Simulation summary

HSE06 predicts that a regular C-C bond near the interface of SiO$_{2}$ with the (0001) and (000-1) faces of 4H-SiC (model 4) (1.1 Å into the 4H-SiC from interface 1, the Si face, (0001), of 4H-SiC against SiO2, at a site bonded to 1 C + 3 Si) (remark: one site in one model; this method missed its lab check) has an isotropic hyperfine constant a$_{iso}$ for C$\bar{1}$3 on the atom carrying the most spin, charge state -1 of 126.0 MHz.